DFT results

Formula & Space group & Case & Functional & Energy quantum of the softest of the three localised carbon vibrations with the host held fixed [meV] & C LVM energy (middle of 3 modes, fixed host) [meV] & Highest of the three localised-mode energies of carbon (frozen host) [meV] \\
\hline
Mo$_{3}$Al & Pm$\bar{3}$n & carbon trapped by the aluminum vacancy, C at a site neighboring 6 Mo & r2SCAN & 31 & 31 & 35 \\
Ta$_{2}$N & P$\bar{3}$1m & carbon trapped by the nitrogen vacancy, energetically preferred N site, 6 Ta in the coordination shell of C & r2SCAN & 83 & 84 & 84 \\
Ag & Fm$\bar{3}$m & carbon at an interstitial site, lowest-energy site, C coordinated by 6 Ag & r2SCAN & 52 & 52 & 52 \\